Computed values

Task: estimate the PBE0-D3(BJ) result for the gas-phase reaction V(NtBu)H3 → V(NtBu)H2 + H.
Answer: V-H distance to the leaving ligand in the reactant 1.640 Å, total Wiberg-Mayer bond order to the leaving ligand 0.86, relaxed force constant of the bond that breaks 187 N/m, Bader charge on the leaving ligand in the reactant -0.42 e and electronic dissociation energy to unrelaxed fragments 233 kJ/mol